First-principles data

Crystal & Space group & Functional & Result \\
\hline
FeScF₆ & R3̄, No. 148 & r2SCAN+U & nearest neighbours (Fe–F) 1.94 Å; nearest neighbours (Sc–F) 2.02 Å \\
NiPt₂Zn₈ & Immm, No. 71 & r2SCAN & nearest neighbours (Ni–Zn) 2.50 Å; nearest neighbours (Pt–Zn) 2.59 Å; nearest neighbours (Zn–Zn) 2.59 Å \\
HfTiSn & P4/nmm & r2SCAN & nearest neighbours (Ti–Ti) 2.83 Å; nearest neighbours (Ti–Sn) 2.85 Å; nearest neighbours (Hf–Sn) 2.92 Å \\
Rb2Fe4O7 & P-31m & r2SCAN+U & nearest neighbours (Fe–O) 1.89 Å; nearest neighbours (Rb–O) 2.93 Å \\
Tl₂Ca₂RuO₆ & C2/m, No. 12 & r2SCAN & nearest neighbours (Ru–O) 1.95 Å; nearest neighbours (Ca–O) 2.32 Å; nearest neighbours (Tl–O) 2.55 Å \\
YNpCl₆ & C2, No. 5 & r2SCAN+rVV10 & nearest neighbours (Y–Cl) 2.64 Å; nearest neighbours (Np–Cl) 2.74 Å \\
Ba₃Np₂PuO₉ & P3̄m1, No. 164 & r2SCAN+U & nearest neighbours (Pu–O) 2.21 Å; nearest neighbours (Np–O) 2.22 Å; nearest neighbours (Ba–O) 3.13 Å \\
KMgZnCl₅ & C2/c, No. 15 & r2SCAN+rVV10 & nearest neighbours (Zn–Cl) 2.26 Å; nearest neighbours (Mg–Cl) 2.40 Å; nearest neighbours (K–Cl) 3.06 Å \\
K₃La₂SmTe₆ & C2/m, No. 12 & r2SCAN+rVV10 & nearest neighbours (Sm–Te) 3.16 Å; nearest neighbours (La–Te) 3.23 Å; nearest neighbours (K–Te) 3.49 Å \\
Ni4ZnN & C2/c & r2SCAN & nearest neighbours (Ni–N) 1.84 Å; nearest neighbours (Ni–Zn) 2.51 Å \\
WIrZn & P4/nmm, No. 129 & r2SCAN & nearest neighbours (Ir–Zn) 2.64 Å; nearest neighbours (W–Ir) 2.68 Å \\
LiCeNi₄ & F4̄3m, No. 216 & r2SCAN & nearest neighbours (Ni–Ni) 2.41 Å; nearest neighbours (Ce–Ni) 2.85 Å; nearest neighbours (Li–Ni) 2.85 Å \\
Ag2PdF4 & P21/c & r2SCAN & nearest neighbours (Pd–F) 1.97 Å; nearest neighbours (Ag–F) 2.44 Å \\
Ba₂Ga₃Bi₂ & C2/m, No. 12 & r2SCAN+rVV10 & nearest neighbours (Ga–Ga) 2.55 Å; nearest neighbours (Ga–Bi) 2.85 Å; nearest neighbours (Ba–Ga) 3.49 Å \\
MgZn₂Ti₃O₈ & C2/m, No. 12 & r2SCAN+U & nearest neighbours (Zn–O) 1.97 Å; nearest neighbours (Ti–O) 1.98 Å; nearest neighbours (Mg–O) 2.07 Å \\
HfRh₅Zn₄ & P4/mmm, No. 123 & r2SCAN & nearest neighbours (Rh–Zn) 2.58 Å; nearest neighbours (Hf–Rh) 2.71 Å \\